Simulation summary

crystal & space group & case & functional & lowest q = 0 optical phonon frequency ν$_{opt}$ (minus sign if imaginary) [cm⁻¹] \\
\hline
tungsten molybdenum sulfide W$_{2}$MoS$_{6}$ & Cm, no. 8 & under biaxial strain of -1.2% in the (001) plane & r2SCAN+D3(BJ) & 112.3 \\
germanium(II) selenide (GeSe) & P3m1, no. 156 & - & r2SCAN+rVV10 & 183.8 \\